Calculated properties

r²SCAN+rVV10 run on Fe3Te (No. 71) finished: density = 7.19 g/cm³, energy above competing phases = 60 meV/atom, cohesive energy = 4.31 eV/atom, states at Fermi level = 0.48 per eV per atom